amorphous WO3 with 4.1 OH per nm² (a model of tungsten's native oxide) versus methylated amorphous SiO2 (a model of SiOCH), with 2.8 Si-CH3 and 1.4 OH per nm², initial uptake of tricarbonyl(2,3-dimethylbutadiene)ruthenium with no inhibitor, precursor at 10 Pa
functional: transition-state theory on r2SCAN+rVV10 (no better than guessing on published processes)
remark: this method missed its lab check on sticking probabilities; first steps on ideal surfaces, not a film's selectivity; one patch of a glass that a learned potential made; the limits are for a further step that takes 1 s or no time; the slab may have a lower form; this approach missed its lab check on selectivity; uptake on SiOCH may be too low; uptake on oxidised W may be too low
lower limit of log10 of the uptake rate on oxidised W over that on SiOCH at 150 °C: 4.2
lower limit of log10 of the uptake rate on oxidised W over that on SiOCH at 250 °C: 1.0
lower limit of log10 of the uptake rate on oxidised W over that on SiOCH at 350 °C: -0.6
upper bound on log10(r_ox-W/r_SiOCH) at 150 °C: 8.9
upper bound on log10(r_ox-W/r_SiOCH) at 250 °C: 9.0
upper bound on log10(r_ox-W/r_SiOCH) at 350 °C: 9.0